We ran PBEsol on a (001)-oriented slab of Bi$_4$Sc$_5$Se (approximately 15 Å thick, indexed in the ordered unit cell, with In on the outermost Bi sites) and found that its work function is 4.58 eV.
We ran HSE06 on the (111) surface plane of AlW [Fd-3m, No. 227] (d$_{slab}$ = 10.8 Å) and found that its calculated band gap is 0.00 eV.
When the (001) surface plane of Bi$_4$ScMg$_2$Ba$_2$ [C2/m, No. 12] (d$_{slab}$ = 7.2 Å) is calculated with HSE06, the work function is 3.00 eV.
When a neutral vacancy on the O sublattice (site 1 of 2) in Nb$_5$SrO$_8$ [P4/m, No. 83] (vs. pure elements, 28 atoms/cell) is calculated with r2SCAN, the formation energy is 6.58 eV.
We ran PBEsol on a neutral Cl vacancy (next to 2 Gd) in Gd2SCl4 [C2/c] (28-atom cell) and found that its largest shift of a host atom is 0.315 Å.
When ordered Sr$_{0.7}$Ca$_{0.3}$ [C2/m, No. 12] is calculated with HSE06, the formation energy is 0.01 eV/atom.
When As substituting for O (site 1 of 4) in CdZn3O4 [P21] (1 in 16) is calculated with r2SCAN, the substitution energy is 5.20 eV.
We ran PET-OMAD-S+D3(BJ) (machine-learned potential) on In$_2$Zn$_5$TeSe$_7$ [Cm, No. 8] and found that its volume is 24.0 Å³/atom.